Relaxed structures from a DFT study of an O vacancy near the interface of GeO2 on Ge(111)

They can include metastable forms and reference structures, such as a clean host or a free molecule. Learned potentials proposed many of the starting structures, and made any amorphous part.

A periodic cell (Ge119H4O63, charge -2), relaxed in r2SCAN:
186
Lattice="12.0419 0 0 -2.007 10.4286 0 0.332 0.7601 27.855" pbc="T T T"
Ge 4.207 0.228 0.775
Ge 6.191 3.69 0.792
Ge 4.106 7.225 0.848
Ge 2.104 3.615 0.94
Ge 11.917 0.305 0.978
Ge -0.017 7.151 0.953
Ge 10.093 3.752 1.133
Ge 8.137 0.235 1.169
Ge 8.178 7.283 1.198
Ge 0.028 9.559 1.46
Ge 4.163 2.531 1.644
Ge 2.089 6.019 1.577
Ge 6.098 6.036 1.6
Ge 0.069 2.58 1.829
Ge 4.079 9.472 1.785
Ge 8.087 2.575 1.852
Ge 10.105 6.034 1.976
Ge 8.083 9.534 2.049
Ge 0.075 9.53 4.04
Ge 4.133 2.538 4.13
Ge 2.082 6.021 4.08
Ge 6.102 6.017 4.105
Ge 4.094 9.501 4.23
Ge 0.094 2.562 4.264
Ge 8.091 2.581 4.288
Ge 10.118 6.02 4.382
Ge 8.111 9.514 4.436
Ge 4.083 4.867 4.944
Ge 2.112 1.384 4.992
Ge 2.05 8.336 4.962
Ge 6.091 1.389 5.058
Ge 10.108 1.438 5.104
Ge 0.123 4.874 5.071
Ge 8.053 4.895 5.098
Ge 6.067 8.299 5.065
Ge 10.16 8.365 5.098
Ge 4.08 4.862 7.415
Ge 2.105 1.383 7.473
Ge 6.099 1.4 7.505
Ge 10.106 1.428 7.533
Ge 0.116 4.86 7.515
Ge 8.061 4.89 7.547
Ge 2.068 8.332 7.455
Ge 6.072 8.311 7.517
Ge 10.136 8.347 7.557
Ge 12.111 0.253 8.312
Ge 2.117 3.697 8.334
Ge 6.039 3.718 8.336
Ge 10.099 3.756 8.312
Ge 4.055 7.146 8.316
Ge 0.091 7.162 8.348
Ge 6.095 10.645 8.3
Ge 2.093 10.652 8.297
Ge 8.081 7.201 8.381
Ge 6.103 10.644 10.747
Ge 2.12 10.651 10.748
Ge 2.133 3.717 10.811
Ge 6.022 3.715 10.799
Ge 10.089 3.763 10.75
Ge 0.104 7.142 10.794
Ge 4.056 7.126 10.789
Ge 10.102 10.687 10.756
Ge 8.06 7.191 10.861
Ge 0.083 9.496 11.448
Ge 0.065 2.604 11.508
Ge 8.059 2.56 11.466
Ge 10.094 6.063 11.644
Ge 4.108 9.447 11.551
Ge 4.075 2.485 11.734
Ge 6.031 6.001 11.731
Ge 8.101 9.529 11.658
Ge 2.079 6.005 11.762
Ge 0.126 9.457 13.836
Ge 0.064 2.612 13.928
Ge 8.05 2.575 13.872
Ge 4.131 9.404 13.988
Ge 10.057 6.04 14.107
Ge 8.117 9.527 14.146
Ge 4.072 2.439 14.267
Ge 6.001 5.942 14.252
Ge 1.981 6.063 14.297
Ge 1.921 1.27 14.73
Ge 10.064 1.509 14.656
Ge 6.205 1.251 14.802
Ge 8.072 4.81 14.813
Ge 10.203 8.408 14.789
Ge 6.133 8.306 14.925
Ge 2.075 8.454 14.892
Ge -0.052 4.837 14.953
Ge 3.914 4.752 15.081
O 9.948 2.154 16.318
H 8.262 4.633 16.313
O 6.832 0.714 16.38
O 1.277 1.094 16.393
O 10.61 8.617 16.524
O 1.98 9.072 16.518
O 6.461 8.317 16.683
O 3.775 4.226 16.773
O 1.381 6.574 17.077
O 3.934 7.27 17.194
Ge 0.251 5.298 17.357
Ge -1.261 10.149 17.363
O 6.266 5.663 17.624
Ge 5.541 7.272 17.782
Ge 10.159 1.506 17.918
O 6.399 2.935 17.892
O 9.14 10.492 17.899
Ge 6.929 1.255 18.044
Ge 2.315 7.96 18.004
Ge 2.912 3.863 18.237
O 1.181 4.024 18.18
O 10.972 5.911 18.354
O 8.599 1.202 18.61
O 3.265 2.201 18.614
O -0.103 9.999 18.643
Ge 6.818 4.407 18.7
O 11.009 2.761 18.792
O 8.559 4.463 18.854
O 3.977 10.676 19.049
O 8.627 7.263 19.287
Ge 9.576 5.789 19.374
O 5.81 7.735 19.45
O 3.528 4.935 19.497
Ge 2.555 0.913 19.603
Ge 11.796 2.546 20.343
O 6.18 4.431 20.342
Ge 7.342 7.949 20.257
O 7.659 9.658 20.326
O 1.099 1.474 20.425
O 1.731 10.766 20.679
Ge 5.573 0.754 20.825
Ge 4.529 4.647 20.886
O 0.321 4.051 21.012
O 10.004 5.608 21.051
O 10.465 1.913 21.311
O 3.946 9.478 21.563
O 0.542 6.739 21.697
Ge 7.909 10.731 21.663
O 3.873 3.314 21.826
O 7.249 7.173 21.84
Ge -0.521 5.324 21.874
O 4.559 6.022 21.955
O 9.239 9.992 22.549
O 0.206 9.492 22.63
O 6.428 10.798 22.579
Ge 5.909 6.681 22.847
Ge 0.883 7.907 22.938
Ge 3.924 9.03 23.202
H 11.233 4.96 23.308
O 2.061 1.836 23.398
H 8.586 0.713 23.47
Ge 3.371 2.992 23.451
O 2.518 7.987 23.5
O 5.267 8.019 23.751
O 6.433 5.437 24.028
Ge 0.047 10.61 23.957
O 2.75 4.464 24.194
O -0.096 7.393 24.326
Ge 9.166 9.811 24.256
O 4.01 10.315 24.439
O 4.645 2.414 24.525
O 8.731 8.153 24.524
O -1.355 10.285 24.933
O 7.974 10.901 24.935
O 1.278 10.382 25.185
Ge 4.803 0.812 25.259
O 9.912 3.116 25.754
Ge 2.941 5.05 25.818
Ge 6.192 5.489 25.761
Ge 0.425 6.738 25.828
O 9.257 5.812 25.867
O -0.123 5.077 25.952
O 2.148 6.59 26.045
Ge 8.498 7.365 26.04
Ge 10.105 1.482 26.348
O 4.542 5.518 26.288
O 6.807 7.029 26.341
Ge 10.333 4.612 26.574
O 6.863 4.278 26.867
O 5.17 1.025 26.95
O 2.405 3.925 27.046
O -0.176 7.771 27.09
O 11.648 1.369 27.169
H 4.418 8.147 27.187
O 8.701 0.976 27.255
O 8.94 8.428 27.341

A periodic cell (Ge119H4O63, charge +2), relaxed in r2SCAN:
186
Lattice="12.0419 0 0 -2.007 10.4286 0 0.332 0.7601 27.855" pbc="T T T"
Ge 4.241 0.191 0.704
Ge 6.202 3.686 0.786
Ge 4.123 7.22 0.841
Ge 11.916 0.315 0.941
Ge 2.112 3.612 0.913
Ge -0.01 7.149 0.957
Ge 10.1 3.762 1.119
Ge 8.148 0.239 1.167
Ge 8.189 7.287 1.184
Ge 0.051 9.561 1.432
Ge 4.185 2.504 1.593
Ge 2.116 6.013 1.572
Ge 6.123 6.029 1.601
Ge 0.084 2.583 1.809
Ge 4.109 9.46 1.782
Ge 8.115 2.578 1.854
Ge 10.122 6.033 1.981
Ge 8.11 9.533 2.04
Ge 0.094 9.54 4.014
Ge 4.149 2.528 4.089
Ge 2.103 6.023 4.068
Ge 6.123 6.02 4.102
Ge 0.108 2.567 4.241
Ge 4.112 9.504 4.22
Ge 8.111 2.591 4.285
Ge 10.132 6.034 4.384
Ge 8.133 9.526 4.423
Ge 4.116 4.855 4.93
Ge 2.138 1.387 4.978
Ge 6.122 1.392 5.044
Ge 2.077 8.339 4.951
Ge 10.14 1.442 5.105
Ge 0.152 4.875 5.058
Ge 8.085 4.899 5.111
Ge 6.104 8.302 5.059
Ge 10.195 8.378 5.097
Ge 4.107 4.863 7.401
Ge 2.094 8.341 7.438
Ge 2.125 1.396 7.458
Ge 6.125 1.411 7.488
Ge 10.134 1.441 7.533
Ge 0.136 4.869 7.501
Ge 6.106 8.325 7.507
Ge 8.09 4.903 7.557
Ge 10.161 8.375 7.559
Ge 4.136 0.234 8.279
Ge 8.14 0.228 8.302
Ge 0.109 0.277 8.343
Ge 2.151 3.706 8.327
Ge 6.08 3.722 8.339
Ge 10.141 3.759 8.325
Ge 0.128 7.17 8.333
Ge 4.099 7.154 8.294
Ge 8.125 7.214 8.388
Ge 2.147 10.671 10.722
Ge 6.137 10.664 10.748
Ge 12.136 0.305 10.798
Ge 2.159 3.727 10.804
Ge 6.053 3.726 10.796
Ge 10.122 3.773 10.764
Ge 4.115 7.142 10.758
Ge 0.12 7.164 10.773
Ge 8.103 7.213 10.865
Ge 0.135 9.511 11.449
Ge 8.102 2.572 11.503
Ge 4.146 9.46 11.539
Ge 0.115 2.649 11.603
Ge 4.123 2.495 11.734
Ge 2.136 6.037 11.698
Ge 6.091 6.008 11.734
Ge 10.146 6.063 11.655
Ge 8.144 9.544 11.682
Ge 0.143 9.487 13.832
Ge 8.103 2.615 13.908
Ge 0.123 2.747 14.05
Ge 4.191 9.43 13.966
Ge 10.124 6.052 14.108
Ge 6.076 5.935 14.242
Ge 2.121 6.086 14.189
Ge 8.154 9.578 14.162
Ge 4.118 2.41 14.254
Ge 10.138 1.564 14.711
Ge 1.959 1.283 14.774
Ge 6.283 1.253 14.828
Ge 10.239 8.396 14.772
Ge 8.163 4.833 14.88
Ge 6.187 8.296 14.925
Ge 2.14 8.477 14.863
Ge 4.01 4.712 15.084
Ge 0.107 5.041 15.056
O 6.723 0.614 16.441
O 1.311 1.04 16.419
O 9.867 2.156 16.366
H 8.309 4.695 16.387
O -1.34 8.536 16.5
O 1.971 9.013 16.561
O 6.359 8.312 16.7
O 3.739 4.304 16.791
Ge -1.305 10.081 17.323
O 3.879 7.229 17.422
Ge 0.312 5.548 17.516
O 6.213 5.636 17.687
O 9.05 10.364 17.7
O 6.413 2.936 17.811
Ge 10.175 1.432 17.919
Ge 5.57 7.25 17.853
Ge 6.989 1.298 18.025
Ge 2.453 8.111 18.02
O 1.179 4.119 18.094
O 10.738 5.754 18.136
O 1.207 6.898 18.207
Ge 2.89 3.868 18.251
O 8.615 1.162 18.635
O 3.157 2.172 18.593
Ge 6.788 4.358 18.74
O -0.22 9.976 18.674
O 11.157 2.573 18.78
O 8.515 4.399 18.92
O 8.5 7.217 19.199
O 4.067 10.901 19.218
Ge 9.501 5.783 19.349
O 3.513 4.868 19.547
O 5.772 7.843 19.473
Ge 2.403 0.928 19.584
Ge 3.022 9.708 19.923
Ge 7.34 7.97 20.274
O 7.735 9.659 20.313
Ge 11.754 2.515 20.422
O 6.137 4.253 20.358
O 1.653 10.623 20.535
O 1.111 1.491 20.593
O 0.239 4.082 20.946
Ge 4.51 4.535 20.937
O 9.971 5.699 21.009
O 10.387 1.925 21.339
O 3.865 9.168 21.36
O 0.467 6.754 21.688
Ge 7.858 10.724 21.685
O 7.233 7.139 21.816
O 3.908 3.182 21.867
Ge -0.587 5.336 21.86
O 4.562 5.958 21.931
O 6.312 10.728 22.481
O 0.19 9.513 22.641
O 9.198 10.018 22.567
Ge 5.893 6.651 22.833
Ge 0.769 7.893 22.963
Ge 3.815 8.948 23.093
H 11.153 4.939 23.281
H 8.375 0.648 23.382
O 2.022 1.821 23.448
O 2.439 7.927 23.435
Ge 3.343 2.962 23.501
O 5.211 8.042 23.633
O 6.418 5.449 24.033
Ge -0.003 10.595 24.005
O 3.875 10.375 24.126
O 2.753 4.474 24.166
Ge 9.114 9.807 24.274
O -0.179 7.387 24.351
O 8.658 8.152 24.512
O 4.593 2.405 24.609
O 7.923 10.915 24.916
O -1.402 10.241 24.964
Ge 4.776 0.758 25.213
O 1.249 10.33 25.205
O 9.874 3.122 25.75
Ge 2.929 5.062 25.796
Ge 6.179 5.488 25.771
Ge 0.4 6.724 25.837
O -0.132 5.06 25.943
O 9.249 5.816 25.852
O 2.13 6.603 25.998
Ge 8.48 7.36 26.034
Ge 10.08 1.489 26.33
O 4.526 5.526 26.281
O 6.792 7.025 26.357
Ge 10.317 4.612 26.558
O 5.251 0.838 26.892
O 6.856 4.271 26.866
O 2.39 3.936 27.024
O 11.631 1.381 27.146
O -0.182 7.754 27.107
H 4.45 8.136 27.182
O 8.696 0.964 27.26
O 8.946 8.422 27.331

A periodic cell (Ge119H4O63, charge -1, net moment 1 μB), relaxed in r2SCAN:
186
Lattice="12.0419 0 0 -2.007 10.4286 0 0.332 0.7601 27.855" pbc="T T T"
Ge 4.202 0.215 0.803
Ge 6.186 3.689 0.799
Ge 2.098 3.614 0.933
Ge 4.101 7.223 0.859
Ge 11.908 0.3 0.977
Ge -0.022 7.149 0.966
Ge 10.09 3.751 1.136
Ge 8.129 0.233 1.171
Ge 8.173 7.281 1.203
Ge 0.019 9.555 1.472
Ge 4.157 2.529 1.641
Ge 2.085 6.016 1.584
Ge 6.094 6.034 1.608
Ge 0.065 2.576 1.824
Ge 4.079 9.465 1.802
Ge 8.084 2.572 1.853
Ge 10.099 6.032 1.981
Ge 8.076 9.532 2.051
Ge 0.069 9.525 4.049
Ge 4.126 2.534 4.13
Ge 2.078 6.015 4.086
Ge 6.098 6.011 4.112
Ge 4.092 9.495 4.243
Ge 0.09 2.557 4.262
Ge 8.088 2.576 4.29
Ge 10.114 6.015 4.387
Ge 8.106 9.509 4.439
Ge 4.079 4.861 4.945
Ge 2.106 1.38 4.993
Ge 2.045 8.331 4.965
Ge 6.086 1.385 5.057
Ge 10.104 1.432 5.103
Ge 0.117 4.867 5.071
Ge 8.05 4.889 5.1
Ge 6.065 8.292 5.07
Ge 10.154 8.36 5.101
Ge 4.075 4.854 7.416
Ge 2.101 1.378 7.474
Ge 6.095 1.394 7.505
Ge 10.103 1.421 7.532
Ge 0.111 4.852 7.515
Ge 8.058 4.882 7.548
Ge 2.064 8.325 7.457
Ge 6.069 8.303 7.52
Ge 10.132 8.341 7.56
Ge 12.107 0.247 8.311
Ge 2.112 3.691 8.333
Ge 6.035 3.712 8.334
Ge 10.096 3.748 8.309
Ge 4.05 7.139 8.314
Ge 0.087 7.154 8.346
Ge 2.089 10.646 8.294
Ge 6.09 10.638 8.296
Ge 8.078 7.192 8.38
Ge 10.086 3.752 10.748
Ge 2.116 10.643 10.745
Ge 6.099 10.634 10.743
Ge 2.126 3.708 10.81
Ge 6.018 3.707 10.795
Ge 0.099 7.133 10.791
Ge 4.054 7.117 10.786
Ge 10.1 10.68 10.755
Ge 8.059 7.181 10.858
Ge 0.079 9.488 11.444
Ge 0.06 2.595 11.513
Ge 8.054 2.551 11.457
Ge 4.103 9.438 11.546
Ge 10.091 6.051 11.638
Ge 8.098 9.519 11.646
Ge 4.071 2.479 11.726
Ge 6.029 5.993 11.725
Ge 2.075 5.997 11.754
Ge 0.123 9.446 13.832
Ge 0.062 2.606 13.937
Ge 8.051 2.567 13.862
Ge 4.127 9.387 13.983
Ge 10.055 6.024 14.1
Ge 8.117 9.515 14.13
Ge 6.002 5.934 14.244
Ge 4.066 2.429 14.257
Ge 1.99 6.049 14.282
Ge 10.061 1.494 14.646
Ge 1.919 1.258 14.727
Ge 6.199 1.241 14.772
Ge 8.069 4.799 14.811
Ge 10.198 8.389 14.774
Ge 6.136 8.299 14.915
Ge 2.069 8.44 14.89
Ge -0.048 4.838 14.953
Ge 3.923 4.74 15.076
O 9.909 2.121 16.321
H 8.257 4.623 16.312
O 6.811 0.698 16.375
O 1.294 1.075 16.405
O 10.603 8.586 16.521
O 1.956 9.042 16.526
O 6.464 8.331 16.68
O 3.819 4.243 16.79
O 1.423 6.528 17.145
O 3.943 7.28 17.214
Ge -1.269 10.12 17.339
Ge 0.257 5.274 17.364
O 6.277 5.682 17.646
Ge 5.553 7.294 17.783
Ge 10.179 1.491 17.911
O 6.404 2.952 17.898
O 9.147 10.473 17.913
Ge 6.989 1.306 17.986
Ge 2.321 7.947 18.007
Ge 2.926 3.875 18.227
O 1.193 3.974 18.163
O 11.004 5.895 18.396
O 8.613 1.201 18.625
O 3.312 2.208 18.631
O -0.121 9.993 18.645
Ge 6.835 4.428 18.706
O 11.019 2.753 18.781
O 8.571 4.467 18.869
O 4.019 10.707 19.014
O 8.642 7.271 19.288
Ge 9.589 5.796 19.387
Ge 2.502 0.943 19.541
O 3.507 4.913 19.534
O 5.821 7.763 19.453
Ge 11.793 2.568 20.339
O 6.18 4.367 20.341
Ge 7.359 7.958 20.258
O 7.651 9.671 20.336
O 1.117 1.508 20.442
O 1.69 10.742 20.633
Ge 3.453 10.954 20.679
Ge 4.54 4.631 20.896
O 0.317 4.072 21.001
O 9.987 5.605 21.071
O 10.475 1.925 21.308
O 3.971 9.501 21.57
O 0.517 6.752 21.697
Ge 7.906 10.749 21.668
O 7.258 7.162 21.832
O 4.006 3.257 21.864
Ge -0.532 5.327 21.885
O 4.569 6.025 21.938
O 6.398 10.875 22.541
O 0.233 9.519 22.622
O 9.217 9.996 22.558
Ge 5.922 6.67 22.841
Ge 0.855 7.913 22.941
Ge 3.913 9.024 23.237
H 11.245 4.954 23.321
H 8.554 0.756 23.446
O 2.092 1.839 23.381
O 2.521 7.976 23.432
Ge 3.395 2.998 23.474
O 5.285 8.046 23.705
O 6.422 5.436 24.025
Ge 0.045 10.621 23.963
O 2.767 4.479 24.173
O -0.108 7.428 24.335
Ge 9.154 9.819 24.27
O 3.986 10.353 24.392
O 8.742 8.156 24.529
O 4.647 2.418 24.569
O -1.362 10.309 24.924
O 7.955 10.909 24.93
O 1.28 10.367 25.182
Ge 4.792 0.813 25.294
O 9.91 3.117 25.752
Ge 2.935 5.068 25.808
Ge 6.19 5.494 25.767
Ge 0.409 6.746 25.834
O -0.138 5.086 25.931
O 9.243 5.806 25.863
O 2.139 6.61 25.995
Ge 8.498 7.365 26.044
O 4.533 5.548 26.266
O 6.801 7.043 26.319
Ge 10.091 1.484 26.353
Ge 10.326 4.613 26.576
O 6.848 4.278 26.867
O 5.186 0.971 26.972
O 2.396 3.942 27.029
O -0.18 7.777 27.097
O 11.638 1.352 27.162
H 4.417 8.149 27.198
O 8.685 0.977 27.253
O 8.937 8.427 27.343

A periodic cell (Ge119H4O63), relaxed in r2SCAN:
186
Lattice="12.0419 0 0 -2.007 10.4286 0 0.332 0.7601 27.855" pbc="T T T"
Ge 4.208 0.21 0.803
Ge 6.189 3.687 0.814
Ge 2.098 3.615 0.932
Ge 4.105 7.224 0.857
Ge 11.911 0.303 0.973
Ge -0.019 7.151 0.962
Ge 10.092 3.756 1.135
Ge 8.132 0.234 1.172
Ge 8.175 7.283 1.201
Ge 0.021 9.558 1.465
Ge 4.156 2.527 1.635
Ge 2.088 6.018 1.577
Ge 6.097 6.036 1.607
Ge 0.066 2.579 1.82
Ge 4.085 9.465 1.802
Ge 8.091 2.573 1.855
Ge 10.102 6.037 1.978
Ge 8.08 9.534 2.046
Ge 0.072 9.532 4.043
Ge 4.128 2.536 4.123
Ge 2.081 6.021 4.079
Ge 6.102 6.017 4.109
Ge 4.097 9.499 4.241
Ge 0.093 2.564 4.255
Ge 8.094 2.583 4.289
Ge 10.118 6.024 4.385
Ge 8.111 9.516 4.433
Ge 4.082 4.865 4.934
Ge 2.108 1.387 4.985
Ge 6.09 1.392 5.047
Ge 2.049 8.337 4.955
Ge 10.11 1.439 5.094
Ge 0.121 4.875 5.062
Ge 8.055 4.896 5.095
Ge 6.072 8.299 5.063
Ge 10.158 8.37 5.096
Ge 4.08 4.86 7.404
Ge 2.069 8.336 7.445
Ge 2.103 1.389 7.465
Ge 6.101 1.405 7.493
Ge 10.11 1.434 7.521
Ge 0.116 4.863 7.505
Ge 8.064 4.893 7.543
Ge 6.078 8.314 7.511
Ge 10.136 8.357 7.556
Ge 4.1 0.23 8.276
Ge 12.11 0.264 8.309
Ge 2.115 3.701 8.323
Ge 6.041 3.721 8.322
Ge 10.103 3.759 8.299
Ge 4.057 7.147 8.291
Ge 0.091 7.166 8.33
Ge 6.099 10.652 8.277
Ge 8.086 7.204 8.373
Ge 10.095 3.766 10.736
Ge 2.122 10.66 10.726
Ge 6.116 10.656 10.72
Ge 2.13 3.713 10.801
Ge 6.027 3.717 10.783
Ge 4.074 7.13 10.759
Ge 0.094 7.152 10.774
Ge 10.099 10.705 10.758
Ge 8.068 7.197 10.852
Ge 8.064 2.567 11.447
Ge 0.084 9.509 11.418
Ge 0.062 2.622 11.532
Ge 4.119 9.455 11.495
Ge 10.098 6.059 11.63
Ge 8.1 9.534 11.642
Ge 4.08 2.491 11.715
Ge 2.082 6.018 11.699
Ge 6.041 6.003 11.707
Ge 0.092 9.477 13.807
Ge 8.067 2.588 13.851
Ge 4.168 9.416 13.923
Ge 0.067 2.65 13.969
Ge 10.064 6.041 14.092
Ge 8.113 9.542 14.129
Ge 4.074 2.417 14.246
Ge 6.021 5.936 14.223
Ge 2.036 6.058 14.206
Ge 1.913 1.281 14.738
Ge 10.063 1.522 14.669
Ge 2.089 8.472 14.748
Ge 6.22 1.256 14.752
Ge 8.085 4.811 14.817
Ge 10.183 8.397 14.757
Ge 6.14 8.294 14.906
Ge 3.946 4.729 15.048
Ge -0.007 4.914 14.963
O 6.832 0.686 16.348
O 9.865 2.118 16.348
H 8.253 4.64 16.322
O 1.262 1.076 16.405
O 2.086 9.141 16.411
O 10.607 8.578 16.501
O 6.412 8.312 16.688
O 3.776 4.309 16.779
Ge -1.304 10.111 17.322
Ge 0.251 5.353 17.397
O 1.301 6.751 17.351
O 3.934 7.241 17.357
O 6.248 5.638 17.684
Ge 5.598 7.266 17.838
Ge 2.399 8.079 17.821
Ge 10.156 1.475 17.93
O 6.353 2.892 17.946
O 9.113 10.445 17.899
Ge 6.974 1.254 17.973
Ge 2.935 3.884 18.23
O 1.209 4.072 18.172
O 10.942 5.872 18.385
O 8.587 1.169 18.645
O 3.276 2.199 18.592
O -0.113 9.966 18.594
Ge 6.819 4.37 18.737
O 11.042 2.72 18.778
O 8.556 4.413 18.869
O 3.971 10.585 18.941
O 8.604 7.218 19.299
Ge 9.557 5.749 19.41
Ge 2.483 0.923 19.503
O 3.544 4.888 19.543
O 5.827 7.769 19.49
Ge 7.371 7.942 20.304
O 1.116 1.476 20.427
Ge 11.792 2.546 20.352
O 6.191 4.329 20.378
O 7.682 9.649 20.356
O 1.697 10.647 20.529
Ge 3.449 10.895 20.622
Ge 4.548 4.594 20.929
O 0.323 4.052 20.998
O 9.978 5.553 21.082
O 10.466 1.91 21.307
O 3.956 9.47 21.549
O 0.494 6.746 21.683
Ge 7.915 10.732 21.693
O 3.996 3.217 21.875
Ge -0.53 5.304 21.892
O 4.574 6.002 21.946
O 7.265 7.134 21.862
O 6.396 10.844 22.544
O 0.255 9.518 22.619
O 9.237 10 22.578
Ge 5.919 6.646 22.866
Ge 0.844 7.899 22.937
Ge 3.901 9.002 23.233
H 11.263 4.932 23.33
O 2.084 1.816 23.391
O 2.52 7.94 23.401
H 8.538 0.719 23.453
Ge 3.385 2.977 23.495
O 5.28 8.038 23.701
O 6.414 5.412 24.041
Ge 0.045 10.598 23.979
O 2.764 4.468 24.172
O -0.117 7.419 24.328
Ge 9.155 9.807 24.29
O 3.973 10.35 24.358
O 8.719 8.149 24.529
O 4.639 2.404 24.587
O -1.353 10.271 24.945
O 7.96 10.911 24.929
O 1.286 10.341 25.189
Ge 4.793 0.794 25.299
O 9.908 3.116 25.75
Ge 2.927 5.063 25.808
Ge 6.185 5.477 25.785
Ge 0.405 6.743 25.833
O -0.143 5.085 25.923
O 9.235 5.8 25.86
O 2.136 6.609 25.977
Ge 8.488 7.356 26.047
O 4.525 5.536 26.272
O 6.791 7.031 26.324
Ge 10.09 1.486 26.355
Ge 10.322 4.611 26.575
O 6.847 4.266 26.882
O 5.202 0.938 26.973
O 2.381 3.941 27.028
O -0.179 7.778 27.093
O 11.64 1.351 27.158
H 4.423 8.151 27.197
O 8.685 0.976 27.254
O 8.932 8.424 27.339

A periodic cell (Ge119H4O63, charge -1, net moment 1 μB), relaxed in r2SCAN:
186
Lattice="12.0419 0 0 -2.007 10.4286 0 0.332 0.7601 27.855" pbc="T T T"
Ge 4.207 0.205 0.793
Ge 6.191 3.686 0.784
Ge 2.105 3.61 0.924
Ge 4.104 7.22 0.857
Ge 11.913 0.296 0.993
Ge -0.016 7.14 0.962
Ge 10.093 3.743 1.133
Ge 8.128 0.231 1.185
Ge 8.176 7.273 1.197
Ge 0.023 9.547 1.469
Ge 4.162 2.522 1.628
Ge 2.089 6.01 1.583
Ge 6.095 6.029 1.601
Ge 0.072 2.575 1.825
Ge 4.078 9.46 1.805
Ge 8.084 2.572 1.853
Ge 10.101 6.025 1.977
Ge 8.076 9.523 2.053
Ge 0.068 9.52 4.045
Ge 4.127 2.531 4.12
Ge 2.076 6.01 4.086
Ge 6.097 6.009 4.107
Ge 4.089 9.491 4.244
Ge 0.09 2.556 4.261
Ge 8.086 2.576 4.288
Ge 10.112 6.012 4.384
Ge 8.103 9.503 4.439
Ge 4.079 4.857 4.942
Ge 2.107 1.377 4.986
Ge 2.044 8.327 4.963
Ge 6.084 1.384 5.053
Ge 10.102 1.429 5.097
Ge 0.113 4.864 5.072
Ge 8.047 4.887 5.098
Ge 6.061 8.289 5.071
Ge 10.153 8.356 5.099
Ge 4.071 4.853 7.415
Ge 2.096 1.377 7.466
Ge 6.09 1.395 7.5
Ge 10.096 1.417 7.526
Ge 0.101 4.847 7.517
Ge 8.05 4.88 7.547
Ge 2.06 8.323 7.454
Ge 6.062 8.303 7.521
Ge 10.126 8.339 7.558
Ge 12.102 0.248 8.305
Ge 2.106 3.69 8.329
Ge 6.029 3.71 8.337
Ge 10.082 3.74 8.312
Ge 4.045 7.138 8.315
Ge 0.082 7.151 8.338
Ge 2.084 10.647 8.287
Ge 6.083 10.64 8.296
Ge 8.071 7.191 8.377
Ge 2.107 10.649 10.737
Ge 6.09 10.64 10.744
Ge 10.092 10.685 10.748
Ge 2.116 3.708 10.805
Ge 6.007 3.706 10.802
Ge 10.064 3.742 10.752
Ge 0.089 7.133 10.78
Ge 4.05 7.12 10.788
Ge 8.047 7.182 10.853
Ge 0.073 9.488 11.427
Ge 8.03 2.546 11.494
Ge 0.049 2.602 11.509
Ge 4.092 9.446 11.54
Ge 10.082 6.046 11.616
Ge 8.091 9.521 11.634
Ge 4.057 2.48 11.73
Ge 2.065 5.999 11.743
Ge 6.021 5.992 11.732
Ge 0.101 9.449 13.813
Ge 0.049 2.622 13.932
Ge 8.022 2.556 13.911
Ge 4.124 9.404 13.974
Ge 10.042 6.02 14.067
Ge 8.113 9.523 14.115
Ge 4.048 2.411 14.263
Ge 5.994 5.926 14.254
Ge 1.993 6.041 14.266
Ge 10.056 1.502 14.644
Ge 1.891 1.255 14.72
Ge 10.182 8.373 14.744
Ge 6.164 1.228 14.844
Ge 8.069 4.805 14.822
Ge 2.06 8.445 14.847
Ge -0.059 4.862 14.95
Ge 6.128 8.303 14.886
Ge 3.915 4.717 15.088
O 9.933 2.135 16.314
H 8.299 4.682 16.321
O 1.243 1.039 16.38
O 6.594 0.634 16.483
O 10.607 8.541 16.487
O 1.951 9.052 16.507
O 6.423 8.399 16.655
O 3.799 4.279 16.816
O 1.425 6.537 17.201
O 3.935 7.331 17.308
Ge -1.312 10.079 17.311
Ge 0.227 5.289 17.376
O 6.284 5.769 17.637
O 6.567 3.069 17.659
Ge 5.581 7.37 17.801
O 9.087 10.404 17.837
Ge 10.156 1.446 17.891
Ge 2.318 7.962 17.924
Ge 6.941 1.391 18.02
O 1.154 3.967 18.125
Ge 2.884 3.827 18.223
O 11.018 5.939 18.433
O 8.586 1.131 18.557
O 3.207 2.141 18.557
Ge 6.857 4.469 18.639
O -0.186 9.952 18.628
O 11.011 2.679 18.783
O 8.587 4.534 18.853
O 5.984 0.871 19.341
O 8.634 7.328 19.287
Ge 9.584 5.856 19.406
Ge 2.457 0.891 19.549
O 3.457 4.839 19.549
O 5.83 7.896 19.45
Ge 3.167 9.828 19.983
O 6.173 4.321 20.247
Ge 7.373 8.024 20.283
Ge 11.772 2.55 20.352
O 7.694 9.726 20.378
O 1.098 1.49 20.468
O 1.657 10.636 20.575
O 0.287 4.09 20.938
Ge 4.555 4.559 20.866
O 9.972 5.657 21.089
O 10.456 1.968 21.359
O 4.04 9.613 21.553
O 0.504 6.762 21.679
Ge 7.903 10.787 21.736
O 7.252 7.164 21.815
O 4.045 3.21 21.863
Ge -0.536 5.331 21.867
O 4.597 5.988 21.864
O 0.179 9.512 22.635
O 9.247 10.048 22.592
O 6.417 10.85 22.635
Ge 5.906 6.654 22.813
Ge 0.834 7.917 22.935
Ge 3.915 9.041 23.168
H 11.268 4.931 23.3
O 2.514 7.989 23.348
O 2.114 1.841 23.396
Ge 3.444 2.972 23.474
H 8.587 0.676 23.555
O 5.252 8.016 23.673
O 6.406 5.423 24.005
Ge 0.055 10.624 23.975
O 2.825 4.467 24.161
O -0.106 7.401 24.331
Ge 9.186 9.821 24.296
O 4.012 10.299 24.408
O 8.791 8.149 24.522
O 4.676 2.396 24.59
O -1.341 10.327 24.963
O 7.962 10.869 24.979
O 1.304 10.341 25.17
Ge 4.823 0.778 25.283
O 9.922 3.104 25.749
Ge 6.198 5.493 25.75
Ge 2.96 5.059 25.796
Ge 0.426 6.729 25.828
O -0.123 5.07 25.936
O 9.256 5.795 25.857
O 2.157 6.601 25.964
Ge 8.516 7.356 26.032
O 4.55 5.54 26.283
O 6.815 7.043 26.291
Ge 10.093 1.479 26.372
Ge 10.336 4.602 26.572
O 6.867 4.284 26.856
O 5.198 0.935 26.971
O 2.402 3.943 27.02
O -0.162 7.76 27.092
O 11.639 1.36 27.185
H 4.417 8.148 27.197
O 8.679 0.99 27.268
O 8.947 8.413 27.34
